{"compound": "Cl/Mo(100) at a coverage of 7.6 atoms/nm²", "system": "recoil ejection of Cl from the surface, 4.761 eV primary knock-on atom Cl in the topmost position, 2 Cl–Mo bonds to the slab, directed along the normal toward vacuum, 0.79 nm² cell, 0 K, one simulation", "method": "r²SCAN molecular dynamics", "local magnetic moment in the atomic spheres of the Cl at 10.32 fs [Bohr magnetons]": 0.00, "local magnetic moment in the atomic spheres of the Cl at 22.79 fs [Bohr magnetons]": 0.00, "local magnetic moment in the atomic spheres of the Cl at 37.9 fs [Bohr magnetons]": 0.00, "local magnetic moment in the atomic spheres of the Cl at 53.11 fs [Bohr magnetons]": 0.00, "local magnetic moment in the atomic spheres of the Cl at 74.75 fs [Bohr magnetons]": 0.34}
{"compound": "reaction of HF with WO₂(OH)–OWO₂OH (model compound for WO₃) that cleaves the W–O linkage in aqueous solution", "system": "no extra explicit waters, [etchant] = 1 mol/L, route where the incoming group first coordinates the metal", "method": "r²SCAN-D4/SMD//B3LYP-D4", "remark": "this method missed its lab check; the metal has fewer neighbors than in many solids, so may react far more easily than its film; the metal may hold too few waters; ωB97M-V's barriers on metals are below measured ones; forms with a further bridge, which can be much lower, were left out", "Gibbs energy of activation at 25 °C taken as the largest increase from the reactants or any preceding minimum [kJ mol⁻¹]": 43.9, "log10(k_Eyring/s⁻¹) per bond at 25 °C with 1 mol/L etchant": 5.1}